Simulation summary

Mn2Ge (space group #139) by HSE06 -> calculated band-gap energy 0.00 eV
Ba2La4SO7 (space group #160), (0001) biaxial strain, ε∥ = +4.5%, ε⊥ = 0 by r2SCAN+SOC -> calculated min. direct gap 3.695 eV